Computed values

- the gas-phase dissociative electron attachment e⁻ + SnH2F2 → SnH2F + F⁻: B2GP-PLYP-D3(BJ)//ωB97X-D3(BJ) (remark: not checked against measurements) 0 K thermochemical threshold energy 1.67 eV
- MoHCl⁺ (rearranged) + O + 2e⁻ channel in the electron ionization of gas-phase Mo(O)HCl: CCSD(T)//ωB97X-D3(BJ) (remark: not checked against measurements; a large triples correction) 0 K thermochemical threshold energy 14.90 eV
- e + BOCl → Cl + BO+ + 2e (dissociative ionization, gas phase): PBE0-D3(BJ)//ωB97X-D3(BJ) (remark: not checked against measurements) 0 K thermochemical threshold energy 18.39 eV
- fragmentation of gaseous Hf(NCO)2 into Hf(NCO) and NCO⁻ upon electron capture: ωB97M-V//ωB97X-D3(BJ) (remark: not checked against measurements) 0 K thermochemical threshold energy 1.85 eV
- dissociative electron ionization of gaseous Rh(allyl) to the allyl cation, a neutral rhodium atom and 2 electrons: CCSD(T)//ωB97X-D3(BJ) (remark: not checked against measurements; some of this molecule's thresholds have a large triples correction; a ground state's spin is unsure; an atom's spin-orbit lowering may be too small) 0 K thermochemical threshold energy 11.36 eV
- ion-pair production in the gas phase (e + YH2(OH) → YH2⁺ + OH⁻ + e): r2SCAN-D4//ωB97X-D3(BJ) (remark: not checked against measurements) 0 K thermochemical threshold energy 10.06 eV
- gas-phase dissociative ionization e⁻ + Si(NMe2)(OMe)2 → Si(OMe)2⁺ + NMe2 + 2 e⁻: r2SCAN-D4//ωB97X-D3(BJ) (remark: not checked against measurements) 0 K thermochemical threshold energy 10.27 eV
- gas-phase dissociative electron attachment e⁻ + As(iPr)Cl2 → AsCl2 + iPr⁻: CCSD(T)//ωB97X-D3(BJ) (remark: not checked against measurements) 0 K thermochemical threshold energy 2.80 eV
- gas-phase dissociative ionization e⁻ + InH(OMe)2 → In(OMe)2 + H⁺ + 2 e⁻: PBE0-D3(BJ)//ωB97X-D3(BJ) (remark: not checked against measurements) 0 K thermochemical threshold energy 16.34 eV
- e + TaCl4(OAc) → Cl + TaCl3(OAc)+ + 2e (dissociative ionization, gas phase): ωB97M-V//ωB97X-D3(BJ) (remark: not checked against measurements) 0 K thermochemical threshold energy 10.59 eV
- gas-phase dissociative ionization e⁻ + Si(O)Me2 → SiMe2⁺ + O + 2 e⁻: r2SCAN-D4//ωB97X-D3(BJ) (remark: not checked against measurements) 0 K thermochemical threshold energy 14.23 eV
- the gas-phase dissociative ionization e⁻ + SnCl3I → SnCl3⁺ + I + 2 e⁻: ωB97M-V//ωB97X-D3(BJ) (remark: not checked against measurements) 0 K thermochemical threshold energy 11.01 eV
- e + CClI2 → Cl + CI2+ + 2e (dissociative ionization, gas phase): B2GP-PLYP-D3(BJ)//ωB97X-D3(BJ) (remark: not checked against measurements) 0 K thermochemical threshold energy 11.12 eV
- gas-phase dissociative ionization e⁻ + WCl5(OiPr) → WCl5⁺ + OiPr + 2 e⁻: PBE0-D3(BJ)//ωB97X-D3(BJ) (remark: not checked against measurements) 0 K thermochemical threshold energy 11.42 eV
- gas-phase ion-pair formation e⁻ + SiPh(OMe)3 → Si(OMe)3⁺ + Ph⁻ + e⁻: B2GP-PLYP-D3(BJ)//ωB97X-D3(BJ) (remark: not checked against measurements) 0 K thermochemical threshold energy 9.53 eV
- gas-phase dissociative electron attachment e⁻ + Al(OEt)3 → Al(OEt)2⁻ + OEt: ωB97M-V//ωB97X-D3(BJ) (remark: not checked against measurements; a structure keeps a stray imaginary mode) 0 K thermochemical threshold energy 3.30 eV
- electron-impact dissociative attachment of AsH2(SiH3) gas forming AsH(SiH3) and H⁻: PBE0-D3(BJ)//ωB97X-D3(BJ) (remark: not checked against measurements) 0 K thermochemical threshold energy 2.43 eV
- gas-phase ion-pair formation e⁻ + ScCl2(OMe) → ScCl(OMe)⁺ + Cl⁻ + e⁻: r2SCAN-D4//ωB97X-D3(BJ) (remark: not checked against measurements) 0 K thermochemical threshold energy 7.95 eV
- electron-induced loss of a singly charged fluorine cation from gas-phase SiH2FBr leaving neutral SiH2Br and 2 free electrons: ωB97M-V//ωB97X-D3(BJ) (remark: not checked against measurements) 0 K thermochemical threshold energy 23.96 eV
- gas-phase dissociative ionization e⁻ + CoCl2(PMe3) → CoCl(PMe3)⁺ + Cl + 2 e⁻: B2GP-PLYP-D3(BJ)//ωB97X-D3(BJ) (remark: not checked against measurements) 0 K thermochemical threshold energy 10.50 eV
- gas-phase DEA reaction MoSF + e⁻ → MoF⁻ + S: CCSD(T)//ωB97X-D3(BJ) (remark: not checked against measurements; some of this molecule's thresholds have a large triples correction; a ground state's spin is unsure) 0 K thermochemical threshold energy 3.73 eV
- gas-phase ion-pair formation e⁻ + Si(iPr)4 → Si(iPr)3⁺ + iPr⁻ + e⁻: PBE0-D3(BJ)//ωB97X-D3(BJ) (remark: not checked against measurements) 0 K thermochemical threshold energy 9.55 eV
- the gas-phase ion-pair formation e⁻ + Si(O)MeCl → SiMeCl⁺ + O⁻ + e⁻: r2SCAN-D4//ωB97X-D3(BJ) (remark: not checked against measurements) 0 K thermochemical threshold energy 13.11 eV
- electron-impact dissociative attachment of WSCl4 gas forming WSCl3 and Cl⁻: r2SCAN-D4//ωB97X-D3(BJ) (remark: not checked against measurements) 0 K thermochemical threshold energy -0.45 eV